Simulation summary

amorphous 1:4:1 indium-gallium-zinc oxide, O atom (of a hydroxyl; neighbours Zn at 1.91 Å (which has 4 O), In at 2.18 Å (6 O); H at 0.973 Å; 0.97 Å from the defect) at interstitial H (charge +1; as a hydroxyl; nearest metals Zn at 2.4 Å, Ga at 2.6 Å, In at 2.7 Å, Ga at 2.9 Å and Ga at 3.3 Å), broadening of 1 eV, energy axis shifted so the ZnO peak matches experiment; r2SCAN with a full core hole (remark: such values missed their lab check; a learned potential made the glass); photon energy at which the O K-edge absorption cross section first reaches 0.25 Mb: 533.64 eV; normalized first moment of the O K-edge XAS spectrum over 528–548 eV: 539.14 eV; 1st peak energy in O K-XANES (of 2 peaks): 535.7 eV; photon energy of O K-edge absorption peak 2 of 2: 539.0 eV
diamond cubic Si [Fd-3m], S on Si's site next to Sn on Si's site, charge +1, spin 1/2, about C3v symmetry; DD-PBE0 on HSE06 geometries (remark: probably depends on the cell's size); total spin-up minus spin-down population of the S atoms: 0.05 electrons; total spin-up minus spin-down population of the Si atoms: 0.89 electrons; total spin-up minus spin-down population of the Sn atoms: 0.06 electrons
Sb at the coincidence interface of Mo(001) with TiN(001), most stable site, one solute atom per 0.79 nm², matched at 8:9 surface cells, rotated by 45°, TiN strained by -0.7% and -0.7%; r2SCAN (remark: an idealized interface, with no sites tried inside the TiN); shortest Sb-Mo distance from the solute: 2.76 angstrom; shortest Sb-Ti distance from the solute: 2.80 angstrom; shortest Sb-N distance from the solute: 3.35 angstrom; atoms-in-molecules (AIM) charge of the Sb solute atom: -0.68 e; volume of the Voronoi polyhedron around the Sb solute: 17.6 Å^3
bare NiAl(110), N atom (bonded to 2 H and C, and to Al of the surface) of intact adsorbed EtNH2, coverage 1.08 per nm²; r2SCAN on r2SCAN+rVV10 geometries; Bader atomic charge q(N) in the electronic ground state: -1.35 e; QTAIM charge of N in the presence of the core hole, including the hole's charge: -1.37 e; Bader electrons gained by the adsorbate upon core-hole creation (overestimates the charge transfer): 0.36
an adlayer of atomic Si on Ir(100), 1.19 nm² cell; rev-vdW-DF2 (remark: lies above a mixture of thinner and denser layers in rev-vdW-DF2); work function at a coverage of 8.4 per nm²: 5.11 eV; Bader net charge per adsorbed species (mean) at 8.4/nm²: 0.78 e
lone Ni adatom on 3% biaxially compressed Cu(110); PBEsol (remark: the same calculation in r2SCAN+rVV10 missed its lab check on metal adatoms); adatom binding energy relative to the free atom (negative = bound): -4.509 eV
bare GaAs(110), intact adsorbed Pt(MeCp)Me3, coverage 0.74 per nm²; r2SCAN on r2SCAN+rVV10 geometries (remark: partly dissociated, with a bond stretched by over 18%); adsorbate-induced VL shift vs. the surface before adsorption: -0.58 eV
4H-SiC [P63mc], vanadium (V, which isn't a vacancy) on Si's site next to interstitial F, 4H polytype, charge +2, on the Si site with 4 C at 1.88 to 1.89 Å, atom: F with 1 C at 1.46 Å and 1 V at 1.88 Å, part of the defect; r2SCAN; ground-state q_Bader(F): -0.70 e
lone Kr atom on a substrate-free pristine SiO2 bilayer with a hexagonal lattice, in the potential well within the aperture; r2SCAN+rVV10; pore dilation, mean in-plane movement of the nearest O atoms away from the guest: 0.03 angstrom; pore dilation, mean in-plane movement of the nearest Si atoms away from the guest: 0.02 angstrom
substrate-free ZrO2 film with a thickness of 6 cation layers, cut parallel to the (111) plane of the polar Pca21 crystal, polar axis c, with 1 × (OH⁻ added on the positive face and H⁺ added on the negative face), doped with 1 Si for Zr per 46 Å² cell, dopants in the outermost cation layer at the polarization's negative face; r2SCAN+rVV10 (remark: not checked against measurements; includes a lasting rearrangement of the host; sensitive to the arrangement of H); change in the vacuum level difference across the slab relative to the undoped slab (positively polarised face minus negatively polarised face): -0.79 eV
a-InGaZnO4 terminated by OH at an areal density of 6.9 nm⁻², band of the rock of CH2 bonded to C and Zn (mixed with the rock of CH3 bonded to C; one mode per cell) at the reacting site before the step O-H* + O-ZnEt* → (O)2Zn* + C2H6 (earlier: ZnEt2 binds at O-H and loses Et as C2H6), cell covering 1.2 square nanometres; PBEsol (remark: such values missed their lab check in r2SCAN+rVV10; one small patch, and a learned potential made the glass); band position (harmonic approximation): 614 cm^-1
amorphous In-Ga oxide (In:Ga = 1:2), O atom (bonded to 2 In and 1 Ga; 3.25 Å from the defect) at interstitial H (charge -1; as a hydroxyl; nearest metals Ga at 2.5 Å, In at 2.6 Å, Ga at 2.8 Å, In at 2.9 Å and Ga at 2.9 Å); LAK on r2SCAN geometries (remark: such values missed their lab check; a learned potential made the glass; metals trap two of the electrons, and in HSE06 such forms are almost never as stable as charge +1; includes a lasting rearrangement of the glass); ¹⁷O quadrupole coupling constant (C_Q): -2.80 MHz
Ti2AlC [P63/mmc], MAX-phase structure, in tension along [2-1-10], other stresses relaxed; r2SCAN; Cauchy stress at 1% tensile strain: 2.94 GPa; Cauchy stress at 2.5% tensile strain: 7.06 GPa; Cauchy stress at 5% tensile strain: 13.2 GPa; Cauchy stress at 7.5% tensile strain: 18.5 GPa; Cauchy stress at 10% tensile strain: 23.0 GPa; Cauchy stress at 12.5% tensile strain: 26.7 GPa
Ru(Me-amd)2(CO)2 adsorbed on Ru(0001) precovered with 1.3 Me-amd per nm², 1.59 nm² cell, Me-amd: N,N'-dimethylacetamidinate; rev-vdW-DF2 (remark: this method missed its lab check on clean surfaces; the search may have missed a lower arrangement of the layer); chemisorption or physisorption energy (negative if bound): -4.25 eV; change in adsorption energy relative to the clean surface (positive = weaker binding): 0.47 eV
reaction Ti(N(CH3)2)2Cl2* → Ti(N(CH3)2)2Cl* + Cl* on Al-terminated Al3Ti(110) precovered with 5.0 C2H5 per nm², 1.4 nm² of surface per periodic cell; harmonic transition-state theory on optB88-vdW//rev-vdW-DF2 (remark: the same calculation in rev-vdW-DF2 missed its lab check on clean surfaces' barriers; only an estimate, as no saddle converged; may be too fast, as any rise to the separated fragments isn't counted); log10 k_f(200 °C) in s⁻¹: 0.5; log10 k_f(300 °C) in s⁻¹: 2.3; log10 k_f(400 °C) in s⁻¹: 3.6; log10 of the reactive sticking coefficient at 300 °C, neglecting site blocking by the layer: -9.6
HZO [Pc], Si–W defect pair (Si_{Hf}–W_{Hf}), ordered phase of the alloy, minimum-energy defect configuration at each q; HSE06 (remark: the supercell may bias an open shell's anisotropy; it may have changed its form; not checked against measurements); thermodynamic transition level ε(+2/+1) relative to the valence band maximum at a hydrostatic volumetric strain of +1.5%: 3.285 eV; Fermi level above E_V at which the stable charge state changes between +2 and +1, with -2% biaxial strain in the (001) plane: 3.275 eV; Fermi level above E_V at which the stable charge state changes between +2 and +1, with +2% biaxial strain in the (001) plane: 3.325 eV
AlN(0001) with its top Al layer fully capped by NH2 and NH3 in a 3:1 ratio, surface Al atom (bonded to 3 N, and to O of the adsorbate; 1.9 Å below the adsorbate-free surface's top heavy atom) beside reacted CO2 (turned into CH2NO2 (with NH2 from the slab, on Al)), surface concentration Γ = 1.00 nm⁻²; PBEsol ΔSCF on r2SCAN+rVV10 geometries (remark: its lab check passed, but had no case like this; the slab has an unscreened polarization field; the slab's own field lowers the top's lines by roughly 0.55 eV against the substrate's; its calibration, in a metal, may not carry over; other products may be lower); BE(Al 2p3/2) relative to E_vac of the surface prior to adsorption (single-line experimental calibration): 77.46 eV
α-cristobalite SiO2(101) surface with 4.9 single silanol groups/nm², reaction O-Ta(NMe2)4* → O-Ta(NMe2)2(NMeCH2)* + HNMe2 (hydrogen transfer between ligands; following O-H* + Ta(NMe2)5 → O-Ta(NMe2)4* + HNMe2; the grafted Ta is bonded to one O of the surface), calculated in a cell of 1.63 square nanometers; r2SCAN+rVV10; TS bond length of the new H-N bond: 1.35 angstrom; TS bond length of the new Ta-C bond: 2.41 angstrom; saddle-point distance R(C···H) of the bond broken in the reaction: 1.44 angstrom; saddle-point distance R(Ta···N) of the bond broken in the reaction: 2.24 angstrom; saddle-point imaginary-mode frequency (lower bound): 1433 cm^-1
a Si dangling bond (backed by three N) with added SH near the interface of Si3N4 on the polar faces of GaN, 1.0 Å into the amorphous Si3N4 from interface 2, the N face, (000-1), of GaN against Si3N4; r2SCAN (remark: one site in one model; a metastable level in HSE06; the glass itself may hold the carrier; a lower structure may be missing; the passivant also bonds to other atoms; a nearby site is lower; a lower state of another sort isn't counted; the same calculation in HSE06 missed its lab check); trap energy E_T − E_V for the +1/0 transition, with respect to the GaN valence band: 0.47 eV
AlCl3 on Me-amd-precovered Al/Sc-terminated Al3Sc(111) (2.5 Me-amd/nm²), 2.03 nm² cell, Me-amd: N,N'-dimethylacetamidinate; RPBE//rev-vdW-DF2 (remark: the same calculation in rev-vdW-DF2 missed its lab check on clean surfaces; the layer rearranges into a higher form than its reference, and a lower one may exist); chemisorption or physisorption energy (negative if bound): 0.28 eV
one Hf atom on free-standing monolayer 1T-TiS2 with one S vacancy in the upper face; HSE06+rVV10 on r2SCAN+rVV10 geometries (remark: not checked against measurements; the atom pulls one of the sheet's from its place); through-plane migration barrier across the sheet from the deepest site: 1.09 eV
bcc Mo(110) / ThSi2-type LaSi2(100) junction, stack given from the bottom upwards, 26:3 matched surface cells, coherency strain up to 1.4%, azimuthal misorientation 7° between successive crystals' close-packed rows; r2SCAN (remark: this method missed its lab check; an idealized interface; a layer is distorted or partly rebuilt; a lower structure may exist); work of adhesion between lower Mo and upper LaSi2: 2.84 J/m²
substitutionally Sn-doped MgZnO2 (Pmc21, 6.25% of Mg sites, 1.3×10²¹ cm⁻³), atomically ordered alloy, neutral dopants on a regular lattice, r2SCAN cell of the dopant-free crystal, SOC off; LAK on r2SCAN geometries (remark: not checked against measurements; one dopant per cell can't show mixed charge states); free carriers per dopant in the host bands: 0.00
initially bare Si0.5Ge0.5(100)-p(2×2) with buckled dimers after adsorption of 6.5 Cl per nm², reaction HCl(g) → Cl(surface) + 1/2 H2(g), simulation cell with a 1.23 nm² cross-section parallel to the surface; rev-vdW-DF2//r2SCAN+rVV10 (remark: r2SCAN+rVV10 missed its lab check on metals; one random arrangement of the alloy); mean energy of reaction for building up this coverage from zero: -1.39 eV